{"compound": "rock-salt ScAs", "space_group": "Fm-3m", "method": "r²SCAN", "B0 [GPa]": 92}